Simulation summary

At the PBE level, ScAlN2 (space group R-3m) shows a V/N of 10.0 Å³ per atom. According to PBEsol, orthorhombic Sr2HfTiO6 (space group Pmm2, orthorhombic) has a V/N of 12.9 Å³ per atom. At the HSE06@PBE level, a free-standing 2D crystal of CdCl2 shows a conduction band minimum below the vacuum level of 3.66 eV. At the PBE level, tetragonal Pb3Hf2TiO9 (space group P4/mmm, tetragonal) (under 4 GPa) shows a theoretical lowest direct band-gap energy E_dir of 1.735 eV.